Ti₂GaC MAX phase (P6₃/mmc, #194), substitutional lithium impurity at the gallium site, on 1 of 8 sublattice sites by PBEsol -> density of states within about 0.4 eV of the Fermi energy 0.486 states/eV per atom